When the gas-phase reaction In(OAc)3 → In(OAc)2 + OAc is calculated with PBE0-D3(BJ) (remark: not checked against measurements), the bond dissociation enthalpy at 298 K is 379.6 kJ mol⁻¹ and the ΔS of reaction at T = 298 K and p = 1 bar is 192 J/(mol K).